Computed values

Calculations on Ag9Au2Sb (C2/m) with PBEsol yield a total magnetic moment per atom of 0.00 μ_B/atom.